{"compound": "Sc4OsCl4(001) surface", "space_group": "C2/c", "system": "d_slab = 12.1 Å", "method": "r²SCAN", "electron affinity (EA) [eV]": 3.3}
{"compound": "Au4Cu2Zn3", "system": "film with its surfaces parallel to the (001) planes, ca. 12 Å thick, in the ordered crystal's own setting, outermost Au sites occupied by Pd", "method": "HISS", "remark": "doubtful", "near-Fermi-level density of states (DOS, window half-width ≈ 0.2 eV) [states/eV per atom]": 0.232}
{"compound": "AuAg", "space_group": "Pmma", "method": "HSE", "near-Fermi-level density of states (DOS, window half-width ≈ 0.2 eV) [states/eV per atom]": 0.211, "avg. Fermi velocity vF [10⁵ m/s]": 14.41}
{"compound": "Zr4NiAg", "space_group": "P4/mcc", "method": "GGA-PBEsol", "remark": "without LO-TO splitting", "highest Γ-point phonon frequency [cm⁻¹]": 254}